Calculated properties

formula, system, theory, remark, result
a-InGaZnO4 obtained at a quenching rate of 3 K ps⁻¹, "11 O atoms (those within 4 Å of the defect) at an O vacancy (charge +2; the missing O was bonded to 1 In and 2 Ga; nearest metals Ga at 2.4 Å, Zn at 2.7 Å, Ga at 2.7 Å, In at 2.8 Å and Zn at 2.8 Å)", r2SCAN, "not checked against measurements; a learned potential made the glass; without the cell's charged background, about 0.2 eV higher per unit of positive charge", "mean O 1s ΔBE (initial state, same atoms, defective minus defect-free) 0.14 eV"
amorphous In-Ga-Zn-O (In:Ga:Zn = 3:1:1), "20 O atoms (those within 4 Å of the defect) at an O vacancy holding one H (charge -1; as H on metal; the missing O was bonded to 2 In and 1 Zn; nearest metals Ga at 1.1 Å, Zn at 1.8 Å, Zn at 2.0 Å, In at 3.3 Å and Zn at 3.4 Å)", r2SCAN, "not checked against measurements; a learned potential made the glass; it may ionize in a larger cell; metals trap two of the electrons, and in HSE06 such forms are almost never as stable as charge +1; without the cell's charged background, about 0.2 eV higher per unit of positive charge", "mean O 1s ΔBE (initial state, same atoms, defective minus defect-free) -0.09 eV"
amorphous In-Ga-Zn-O (In:Ga:Zn = 10:1:1), "12 O atoms (those within 4 Å of the defect) at interstitial H (charge -1; as H on metal; nearest metals In at 2.0 Å, In at 2.0 Å, In at 2.5 Å, In at 3.0 Å and Zn at 3.1 Å)", r2SCAN, "not checked against measurements; a learned potential made the glass; usually not the lowest form at this charge; without the cell's charged background, about 0.2 eV higher per unit of positive charge", "mean O 1s ΔBE (initial state, same atoms, defective minus defect-free) -0.15 eV"
amorphous In-Ga-Zn oxide (In:Ga:Zn = 1:1:2), "17 O atoms (those within 4 Å of the defect) at an O vacancy holding one H (charge -1; as H on metal; the missing O was bonded to 1 In, 1 Ga and 2 Zn; nearest metals In at 1.7 Å, In at 2.1 Å, Zn at 2.2 Å, Ga at 2.7 Å and Zn at 3.2 Å)", r2SCAN, "not checked against measurements; a learned potential made the glass; metals trap two of the electrons, and in HSE06 such forms are almost never as stable as charge +1; includes a lasting rearrangement of the glass; without the cell's charged background, about 0.2 eV higher per unit of positive charge", "mean O 1s ΔBE (initial state, same atoms, defective minus defect-free) -0.04 eV"
amorphous In-Ga-Zn oxide (In:Ga:Zn = 4:1:1), "10 O atoms (those within 4 Å of the defect) at interstitial H (charge -1; as H on metal; nearest metals Zn at 1.7 Å, In at 2.1 Å, Ga at 2.2 Å, In at 3.2 Å and In at 3.7 Å)", r2SCAN, "not checked against measurements; a learned potential made the glass; usually not the lowest form at this charge; includes a lasting rearrangement of the glass; without the cell's charged background, about 0.2 eV higher per unit of positive charge", "mean O 1s ΔBE (initial state, same atoms, defective minus defect-free) 0.11 eV"
amorphous In-Ga-Zn-O (In:Ga:Zn = 3:1:2), "11 O atoms (those within 4 Å of the defect) at an O vacancy (charge +2; the missing O was bonded to 3 In; nearest metals In at 2.1 Å, In at 2.2 Å, In at 2.6 Å, In at 2.7 Å and Zn at 3.6 Å)", r2SCAN, "not checked against measurements; a learned potential made the glass; without the cell's charged background, about 0.2 eV higher per unit of positive charge", "mean O 1s ΔBE (initial state, same atoms, defective minus defect-free) 0.21 eV"
amorphous Al2O3 on amorphous InGaZn4O7, model's 7 O atoms bonded to two Al and one Zn in the amorphous Al2O3 in a stack, PBEsol on HSE06 geometries, atoms' shifts narrowly missed their lab check; one small model of the interface; includes this model's interface dipole, "mean initial-state ΔBE(O 1s) relative to the a-InGaZn4O7 interior average -0.60 eV; minimum initial-state O 1s core-level shift relative to the mean line inside the amorphous InGaZn4O7 -1.06 eV; maximum initial-state O 1s XPS chemical shift, measured from the mean peak position inside the amorphous InGaZn4O7 -0.18 eV"
amorphous In-Ga-Zn-O (In:Ga:Zn = 1:4:1), "11 O atoms (those within 4 Å of the defect) at an O vacancy (charge +2; the missing O was bonded to 1 In and 2 Ga; nearest metals Ga at 2.6 Å, In at 2.7 Å, Ga at 3.1 Å, Ga at 3.3 Å and Zn at 3.4 Å)", r2SCAN, "not checked against measurements; a learned potential made the glass; includes a lasting rearrangement of the glass; without the cell's charged background, about 0.2 eV higher per unit of positive charge", "mean O 1s ΔBE (initial state, same atoms, defective minus defect-free) 0.11 eV"
amorphous In-Ga-Zn oxide (In:Ga:Zn = 2:1:2), "12 O atoms (those within 4 Å of the defect) at interstitial H (charge -1; as H on metal; nearest metals Ga at 1.7 Å, Ga at 1.8 Å, In at 2.7 Å, Zn at 3.0 Å and Ga at 3.3 Å)", r2SCAN, "not checked against measurements; a learned potential made the glass; usually not the lowest form at this charge; without the cell's charged background, about 0.2 eV higher per unit of positive charge", "mean O 1s ΔBE (initial state, same atoms, defective minus defect-free) -0.15 eV"
amorphous In-Ga-Zn-O (In:Ga:Zn = 2:1:1), "11 O atoms (those within 4 Å of the defect) at an O vacancy (charge 0; the missing O was bonded to 1 Ga and 2 Zn; nearest metals Ga at 1.6 Å, Zn at 1.6 Å, Zn at 2.8 Å, Zn at 3.0 Å and Zn at 3.3 Å)", r2SCAN, not checked against measurements; a learned potential made the glass, "mean O 1s ΔBE (initial state, same atoms, defective minus defect-free) -0.03 eV"
non-crystalline In2O3, "11 O atoms (those within 4 Å of the defect) at an O vacancy holding one H (charge +1; as H on metal; the missing O was bonded to 3 In; nearest metals In at 2.0 Å, In at 2.2 Å, In at 2.5 Å, In at 3.2 Å and In at 3.7 Å)", r2SCAN, "not checked against measurements; a learned potential made the glass; without the cell's charged background, about 0.2 eV higher per unit of positive charge", "mean O 1s ΔBE (initial state, same atoms, defective minus defect-free) 0.03 eV"
amorphous In-Ga-Zn-O (In:Ga:Zn = 1:2:1), "99 O atoms, defect-free, quenched sample 3", r2SCAN, not checked against measurements; a learned potential made the glass, "initial-state ΔBE(O 1s), avg. of the 11 atoms bonded to 2 Ga + 1 Zn vs. avg. of all O 0.03 eV; initial-state O 1s core-level shift (CLS) from the mean binding energy of all O sites, averaged over the 9 with 3 Ga nearest neighbours 0.25 eV; initial-state ΔBE(O 1s), avg. of the 3 atoms bonded to 1 Ga + 2 Zn vs. avg. of all O -0.31 eV; initial-state ΔBE(O 1s), avg. of the 9 atoms bonded to 2 In + 1 Ga vs. avg. of all O -0.35 eV; initial-state ΔBE(O 1s), avg. of the 3 atoms bonded to 2 In + 2 Ga vs. avg. of all O 0.03 eV; average initial-state O 1s XPS chemical shift from the overall mean binding energy for the 5 atoms coordinated to 2 In, 1 Ga and 1 Zn -0.03 eV"
monoclinic HfO2(010) between Mo(110) electrodes with 5.6 more O per nm², model's 2 O atoms bonded to three Mo and two Hf in the monoclinic HfO2(010) in a stack, PBEsol on r2SCAN geometries, atoms' shifts narrowly missed their lab check; one small model of the interface; the shift's zero is unsure by a few tenths of an eV, "average initial-state O 1s core-level shift relative to the mean binding energy 3–5.5 Å from the metal in monoclinic HfO2(010) 0.65 eV; minimum initial-state O 1s core-level shift relative to the mean line position 3 to 5.5 Å from the metal in monoclinic HfO2(010) 0.64 eV; highest O 1s binding-energy shift in the initial-state approximation, referenced to the average 3–5.5 Å from the metal in monoclinic HfO2(010) 0.66 eV"
amorphous Ga-Zn oxide (Ga:Zn = 1:2), "14 O atoms (those within 4 Å of the defect) at an O vacancy (charge +2; the missing O was bonded to 1 Ga and 2 Zn; nearest metals Zn at 2.5 Å, Zn at 2.5 Å, Ga at 2.9 Å, Ga at 3.1 Å and Ga at 3.4 Å)", r2SCAN, "not checked against measurements; a learned potential made the glass; includes a lasting rearrangement of the glass; without the cell's charged background, about 0.2 eV higher per unit of positive charge", "mean O 1s ΔBE (initial state, same atoms, defective minus defect-free) 0.08 eV"
amorphous In-Ga-Zn oxide (In:Ga:Zn = 2:1:3), "19 O atoms (those within 4 Å of the defect) at an O vacancy holding one H (charge -1; as H on metal; the missing O was bonded to 1 In, 2 Ga and 1 Zn; nearest metals Ga at 1.3 Å, In at 1.7 Å, Zn at 2.7 Å, Ga at 3.1 Å and Zn at 3.3 Å)", r2SCAN, "not checked against measurements; a learned potential made the glass; metals trap two of the electrons, and in HSE06 such forms are almost never as stable as charge +1; without the cell's charged background, about 0.2 eV higher per unit of positive charge", "mean O 1s ΔBE (initial state, same atoms, defective minus defect-free) -0.15 eV"
a-InGaO (In:Ga = 3:1), "13 O atoms (those within 4 Å of the defect) at an O vacancy (charge 0; the missing O was bonded to 3 In; nearest metals In at 1.8 Å, In at 2.2 Å, In at 2.3 Å, In at 2.8 Å and Ga at 3.8 Å)", r2SCAN, not checked against measurements; a learned potential made the glass, "mean O 1s ΔBE (initial state, same atoms, defective minus defect-free) 0.06 eV"
a-InGaO (In:Ga = 1:2), "12 O atoms (those within 4 Å of the defect) at an O vacancy holding one H (charge +1; as H on metal; the missing O was bonded to 2 In and 2 Ga; nearest metals Ga at 1.8 Å, Ga at 2.2 Å, In at 2.3 Å, In at 2.7 Å and Ga at 3.5 Å)", r2SCAN, "not checked against measurements; a learned potential made the glass; includes a lasting rearrangement of the glass; without the cell's charged background, about 0.2 eV higher per unit of positive charge", "mean O 1s ΔBE (initial state, same atoms, defective minus defect-free) 0.11 eV"
amorphous In-Ga-Zn-O (In:Ga:Zn = 2:3:1), "12 O atoms (those within 4 Å of the defect) at an O vacancy (charge 0; the missing O was bonded to 1 In and 2 Ga; nearest metals Ga at 1.5 Å, Ga at 1.5 Å, In at 2.3 Å, Ga at 2.7 Å and Ga at 3.5 Å)", r2SCAN, not checked against measurements; a learned potential made the glass, "mean O 1s ΔBE (initial state, same atoms, defective minus defect-free) -0.08 eV"
amorphous In-Ga-Zn-O (In:Ga:Zn = 2:2:1), "13 O atoms (those within 4 Å of the defect) at interstitial H (charge -1; as H on metal; nearest metals Ga at 1.8 Å, Zn at 1.9 Å, In at 2.0 Å, Ga at 3.3 Å and Zn at 3.7 Å)", r2SCAN, "not checked against measurements; a learned potential made the glass; usually not the lowest form at this charge; without the cell's charged background, about 0.2 eV higher per unit of positive charge", "mean O 1s ΔBE (initial state, same atoms, defective minus defect-free) -0.08 eV"
a-GaZnO (Ga:Zn = 2:1), "96 O atoms, defect-free, quenched sample 1", r2SCAN, not checked against measurements; a learned potential made the glass, "initial-state ΔBE(O 1s), avg. of the 42 atoms bonded to 2 Ga + 1 Zn vs. avg. of all O -0.04 eV; initial-state ΔBE(O 1s), avg. of the 12 atoms bonded to 2 Ga + 2 Zn vs. avg. of all O 0.10 eV; initial-state O 1s core-level shift (CLS) from the mean binding energy of all O sites, averaged over the 25 with 3 Ga nearest neighbours 0.28 eV; initial-state ΔBE(O 1s), avg. of the 11 atoms bonded to 1 Ga + 2 Zn vs. avg. of all O -0.50 eV; initial-state ΔBE(O 1s), avg. of the 4 atoms bonded to 1 Ga + 3 Zn vs. avg. of all O -0.11 eV"
a-GaZnO (Ga:Zn = 1:1), "10 O atoms (those within 4 Å of the defect) at an O vacancy (charge +2; the missing O was bonded to 2 Ga and 1 Zn; nearest metals Zn at 2.7 Å, Ga at 2.7 Å, Ga at 3.1 Å, Zn at 3.7 Å and Ga at 3.8 Å)", r2SCAN, "not checked against measurements; a learned potential made the glass; without the cell's charged background, about 0.2 eV higher per unit of positive charge", "mean O 1s ΔBE (initial state, same atoms, defective minus defect-free) 0.09 eV"
amorphous In-Ga-Zn oxide (In:Ga:Zn = 1:3:6), "15 non-hydroxyl O atoms (those within 4 Å of the defect) at an O vacancy holding two H (charge +2; as one H on metal and a hydroxyl; the missing O was bonded to 1 In, 1 Ga and 1 Zn; nearest metals Ga at 2.1 Å, Zn at 2.5 Å, In at 2.7 Å, Zn at 3.3 Å and Ga at 3.5 Å)", r2SCAN, "not checked against measurements; a learned potential made the glass; without the cell's charged background, about 0.2 eV higher per unit of positive charge", "mean O 1s ΔBE (initial state, same atoms, defective minus defect-free) 0.20 eV"
amorphous In-Ga-Zn-O (In:Ga:Zn = 3:2:1), "11 O atoms (those within 4 Å of the defect) at an O vacancy (charge 0; the missing O was bonded to 3 In and 1 Ga; nearest metals Ga at 1.4 Å, In at 1.8 Å, In at 2.3 Å, In at 2.9 Å and Ga at 3.7 Å)", r2SCAN, not checked against measurements; a learned potential made the glass; the structure isn't a minimum in HSE06, "mean O 1s ΔBE (initial state, same atoms, defective minus defect-free) -0.08 eV"
amorphous In-Ga-Zn-O (In:Ga:Zn = 5:1:3), "11 O atoms (those within 4 Å of the defect) at an O vacancy (charge +2; the missing O was bonded to 1 In, 1 Ga and 2 Zn; nearest metals Zn at 2.0 Å, Zn at 2.3 Å, In at 2.6 Å, Ga at 2.9 Å and Ga at 3.2 Å)", r2SCAN, "not checked against measurements; a learned potential made the glass; includes a lasting rearrangement of the glass; without the cell's charged background, about 0.2 eV higher per unit of positive charge", "mean O 1s ΔBE (initial state, same atoms, defective minus defect-free) -0.06 eV"
amorphous In-Ga-Zn oxide (In:Ga:Zn = 1:3:2), "12 O atoms (those within 4 Å of the defect) at an O vacancy (charge 0; the missing O was bonded to 3 Ga; nearest metals Ga at 1.4 Å, Ga at 1.7 Å, Ga at 2.1 Å, Ga at 3.5 Å and Ga at 3.5 Å)", r2SCAN, not checked against measurements; a learned potential made the glass, "mean O 1s ΔBE (initial state, same atoms, defective minus defect-free) 0.04 eV"
orthorhombic HfO2(100) film on an amorphous SiO2 substrate, model's 26 O atoms bonded to two Hf and one Si in the amorphous SiO2 in a stack, PBEsol on HSE06 geometries, atoms' shifts narrowly missed their lab check; one small model of the interface; includes this model's interface dipole, mean initial-state O 1s binding-energy shift (relative to the mean line inside the orthorhombic HfO2) 0.03 eV; lowest initial-state O 1s binding-energy shift (relative to the mean line inside the orthorhombic HfO2) -0.65 eV; highest initial-state O 1s binding-energy shift (relative to the mean line inside the orthorhombic HfO2) 0.62 eV
amorphous In-Zn oxide (In:Zn = 1:5), "10 O atoms (those within 4 Å of the defect) at interstitial H (charge -1; as H on metal; nearest metals Zn at 1.7 Å, Zn at 1.9 Å, Zn at 2.3 Å, Zn at 2.6 Å and Zn at 3.1 Å)", r2SCAN, "not checked against measurements; a learned potential made the glass; usually not the lowest form at this charge; without the cell's charged background, about 0.2 eV higher per unit of positive charge", "mean O 1s ΔBE (initial state, same atoms, defective minus defect-free) -0.05 eV"
a-InZnO (In:Zn = 1:3), "11 O atoms (those within 4 Å of the defect) at an O vacancy (charge +2; the missing O was bonded to 2 In and 1 Zn; nearest metals In at 2.3 Å, Zn at 2.3 Å, In at 2.7 Å, Zn at 2.8 Å and Zn at 2.9 Å)", r2SCAN, "not checked against measurements; a learned potential made the glass; without the cell's charged background, about 0.2 eV higher per unit of positive charge", "mean O 1s ΔBE (initial state, same atoms, defective minus defect-free) 0.25 eV"
amorphous In-Ga-Zn-O (In:Ga:Zn = 5:1:6), "12 O atoms (those within 4 Å of the defect) at an O vacancy holding one H (charge +1; as H on metal; the missing O was bonded to 2 In and 2 Zn; nearest metals Zn at 2.2 Å, In at 2.2 Å, Zn at 2.6 Å, Zn at 2.6 Å and In at 2.7 Å)", r2SCAN, "not checked against measurements; a learned potential made the glass; without the cell's charged background, about 0.2 eV higher per unit of positive charge", "mean O 1s ΔBE (initial state, same atoms, defective minus defect-free) 0.08 eV"
a-InZnO (In:Zn = 5:1), "13 O atoms (those within 4 Å of the defect) at an O vacancy holding one H (charge +1; as H on metal; the missing O was bonded to 3 In; nearest metals In at 2.1 Å, In at 2.3 Å, In at 2.5 Å, In at 3.1 Å and In at 3.2 Å)", r2SCAN, "not checked against measurements; a learned potential made the glass; without the cell's charged background, about 0.2 eV higher per unit of positive charge", "mean O 1s ΔBE (initial state, same atoms, defective minus defect-free) 0.11 eV"
amorphous In-Ga-Zn-O (In:Ga:Zn = 4:2:3), "96 O atoms, defect-free, quenched sample 5", r2SCAN, not checked against measurements; a learned potential made the glass, "initial-state ΔBE(O 1s), avg. of the 6 atoms bonded to 1 Ga + 2 Zn vs. avg. of all O -0.23 eV; initial-state ΔBE(O 1s), avg. of the 3 atoms bonded to 1 Ga + 3 Zn vs. avg. of all O 0.38 eV; initial-state ΔBE(O 1s), avg. of the 10 atoms bonded to 2 In + 1 Ga vs. avg. of all O -0.10 eV; average initial-state O 1s XPS chemical shift from the overall mean binding energy for the 7 atoms coordinated to 2 In, 1 Ga and 1 Zn 0.43 eV; initial-state ΔBE(O 1s), avg. of the 6 atoms bonded to 2 In + 1 Zn vs. avg. of all O -0.55 eV; initial-state ΔBE(O 1s), avg. of the 12 atoms bonded to 2 In + 2 Zn vs. avg. of all O 0.02 eV"